First-principles data

| formula | case | theory | r_min(Rh–Sb), charge state q = 0 [angstrom] | off-centre displacement of the Rh atom at charge 0 [angstrom] | r_min(Rh–Sb), charge state q = -1 [angstrom] | off-centre displacement of the Rh atom at charge -1 [angstrom] |
|---|---|---|---|---|---|---|
| gallium antimonide | rhodium at the gallium position (RhGa) | r2SCAN+rVV10 | 2.52 | 0.21 | 2.52 | 0.15 |